DFT results

compound & system & functional & remark & excess energy of H on a substitutional site over the most favorable H configuration there [eV] & interstitial hydrogen energy relative to the most stable hydrogen state there [eV] \\
\hline
H interface diffusion at the Mo(110) ∥ TiN(111) CSL interface (N termination) & 14:13 coincidence cell, rotation angle 0.8°, TiN strained by 0.2% and -2.7% & RPBE & the same calculation in r2SCAN missed its lab check; an idealized interface & 0.96 & 0.00 \\